## TiNH(111) surface in F-43m, No. 216
r2SCAN+rVV10 results
remark: may be polar
surface energy: 0.79 J/m2

## β-PtO$_2$(101) surface in Pnnm, No. 58
DFT (r2SCAN) results
surface energy: 2.02 J/m2